Computed values

- MoP2 in C2/m, (100) surface, 14.7 Å film: DFT (LDA) electronic DOS in a window of about ±0.2 eV centered on the Fermi energy 0.344 states/eV per atom
- H4MnO2Br2 in C2/m: optB86b-vdW (remark: not the ground state) magnetic moment per atom 0.6 μB per atom